At the TASK level, the Al_Si defect near the SiO2/4H-SiC(11-20) interface after nitridation of the SiO2 (2.1 Å into the 4H-SiC from interface 1) (remark: one site in one model; one charge is only metastable; the same calculation in HSE06 missed its lab check) shows a (0/-1) charge transition level above the VBM of 4H-SiC of -0.02 eV.